Computed values

PBEsol gives NbN (Fm-3m) (remark: doubtful) a Fermi-level density of states of 0.476 states/eV per atom and an average vF of 8.275 10⁵ m/s.